Q: What does DFT-HSE06 give for FER-type zeolite O$_{2}$Si (Immm)?
A: The computed band-gap energy is 7.49 eV.
In the lab, O2Si (hexagonal, P3121) shows a band gap of 8.9 eV (direct).